Q: What does r²SCAN+rVV10 give for C₇H₅ClO₂ (space group P2₁) (remark: doubtful)?
A: The hole conductivity effective mass (directional harmonic mean) is 2.557 m_0.